First-principles data

Sr15LaAcHf15O48 (P1) | r²SCAN0 | net spin moment: 0.00 μ_B/atom
LiHfGeTaO6 (R3m) | r²SCAN | net spin moment: 0.00 μ_B/atom
copper palladium tungsten telluride CuPd2WTe4 (P-42m) | r²SCAN+rVV10 | net spin moment: 0.00 μ_B/atom
Lu-Pd compound Lu3Pd4 (R-3) | r²SCAN+rVV10 | net spin moment: 0.00 μ_B/atom
BaThSiO5 (P2_1/c) | r²SCAN | net spin moment: 0.00 μ_B/atom
NaBaAgSiO4 (P2_13) | r²SCAN | net spin moment: 0.00 μ_B/atom
Ra2P2S6 (P21/c) | r²SCAN | net spin moment: 0.00 μ_B/atom
zinc sulfide Zn32S31 (P-43m) | r²SCAN | net spin moment: 0.00 μ_B/atom
MgZn3(NH2)4F4 (P1) | HSE06 | net spin moment: 0.00 μ_B/atom
lithium nickel tin oxide Li4NiSn4O12 (Pc) | r²SCAN | net spin moment: 0.00 μ_B/atom
barium bismuth vanadium oxide BaBi7V8O32 (P1) | r²SCAN | net spin moment: 0.00 μ_B/atom
calcium oxide (P6_3/mmc) | HSEsol | net spin moment: 0.00 μ_B/atom
Sr2La2Mg2TaSbO12 (R3) | HSE06 | net spin moment: 0.00 μ_B/atom
Ti5C4N (I4/m) | r²SCAN | net spin moment: 0.00 μ_B/atom
AlGeTe (R-3m) | vdW-DF3-opt2 | net spin moment: 0.00 μ_B/atom
RhPt2Cu (P4/mmm) | r²SCAN | net spin moment: 0.46 μ_B/atom
Th2TiC2Se2 (I4/mmm) | r²SCAN | net spin moment: 0.00 μ_B/atom
GdCu16Cd7InSn7Te24S8 (Cm) | r²SCAN+rVV10 (remark: the magnetic order is undecided) | net spin moment: 0.11 μ_B/atom
zirconium cadmium indium nitride Zr36Cd15In3N19 (P3m1) | r²SCAN | net spin moment: 0.00 μ_B/atom
Li-Ir-Pt-In compound Li5IrPt4In6 (F-43m) | r²SCAN+rVV10 | net spin moment: 0.00 μ_B/atom
Y2BeTe4 (Pnma) | r²SCAN+rVV10 | net spin moment: 0.00 μ_B/atom
Al2CS (P-3m1) | r²SCAN+rVV10 | net spin moment: 0.00 μ_B/atom
iridium silicide Ir5Si4 (P2_1/m) | r²SCAN | net spin moment: 0.00 μ_B/atom
hafnium tantalum tungsten carbide Hf5Ta3W4C12 (C2/m) | r²SCAN | net spin moment: 0.00 μ_B/atom
sodium calcium bromide Na2CaBr4 (I4/mmm) | r²SCAN+rVV10 | net spin moment: 0.00 μ_B/atom
copper mercury oxide Cu2HgO4 (I4_1/a) | r²SCAN+U+rVV10 | net spin moment: 0.00 μ_B/atom
titanium tantalum carbide Ti4TaC5 (I4/m) | r²SCAN | net spin moment: 0.00 μ_B/atom
Be4B6O13 (I-43m) | HSE06 | net spin moment: 0.00 μ_B/atom
strontium tin arsenide Sr7Sn10As12 (C2/m) | r²SCAN+rVV10 | net spin moment: 0.00 μ_B/atom
Rb2O (P42/mnm) | r²SCAN+rVV10 | net spin moment: 0.00 μ_B/atom
GdAg8CuHg14Ga8S32 (P1) | r²SCAN (remark: the magnetic order is undecided) | net spin moment: 0.11 μ_B/atom
silver iridium oxide Ag8Ir8O27 (Pm) | r²SCAN | net spin moment: 0.00 μ_B/atom